DFT results

r²SCAN+rVV10 gives yttrium manganese nickel germanide (YMn4Ni2Ge2) (#139) a largest atomic moment of 3.72 μB, a magnetisation of 1.40 T, a size of the spin polarisation at Fermi level of 33 % and a lead of parallel spins over the best other order of 16 meV per magnetic atom.
DFT-r2SCAN predicts that V3SnN (R-3c) has a largest atomic moment of 1.44 μB, a magnetisation of 0.00 T, a size of the spin polarisation at Fermi level of 0.0 % and a lead of parallel spins over the best other order of -89.3 meV per magnetic atom.
DFT-r2SCAN predicts that SrPbRu<sub>2</sub>O<sub>6</sub> (I4/mmm, No. 139) has a largest atomic moment of 1.11 μB, a magnetisation of 0.38 T, a size of the spin polarisation at Fermi level of 100 % and a lead of parallel spins over the best other order of 82 meV per magnetic atom.
r²SCAN+U gives HgAlCrF5 (Imma) a largest atomic moment of 2.98 μB, a magnetisation of 0.00 T and a lead of parallel spins over the best other order of -9 meV per magnetic atom.